[r2SCAN ΔSCF on r2SCAN+rVV10 geometries] pristine In0.5Ga0.5As (110) facet, O atom (bonded to H and C, and to Ga of the surface) of intact adsorbed MeOH, surface coverage 0.69 nm⁻² (remark: not checked against measurements; the alloy is an ordered stand-in): O 1s XPS chemical shift referenced to gaseous methanol (O bonded to H and C) = -0.75 eV, initial-state part of the O 1s shift (relative to O bonded to H and C in gaseous MeOH) = 2.20 eV, final-state (screening) part of the O 1s shift (relative to O bonded to H and C in gaseous MeOH) = -2.95 eV
[DD-r2SCAN] zinc-blende GaAs [F-43m], Y on Ga's site, in its lowest form at each charge: diagonal component of the isotropic elastic dipole tensor, P_11 = P_22 = P_33 (charge state 0, positive for lattice expansion) = 9.9 eV
[PBEsol ΔSCF on r2SCAN geometries] baddeleyite-type HfO2, Sn-for-Hf substitution neighboring a S-for-O substitution, charge +2, on the O site with 3 Hf at 2.04 to 2.14 Å, atom: Sn with 6 O at 2.03 to 2.22 Å, part of the defect (remark: such values missed their lab check, which had only other elements): Sn 3d binding energy minus that of tin substituting for hafnium in charge state 0 = 0.64 eV
[DFT-HSE06] α-Al2O3 [R-3c], Be on Al's site, net spin 2 μB at charge +1 and 1 μB at charge 0 (remark: such energies were too low in their lab check): vertical transition energy for radiative electron capture, initial charge state +1 = 6.01 eV, vertical optical ionization energy, hole to the valence band, initial charge state +1 = 2.10 eV